RPBE predicts that the Σ41 (910)[001] symmetric tilt grain boundary in bcc W (remark: not checked against measurements; may depend on the cell's size) has a separation energy of 5.72 J m-2.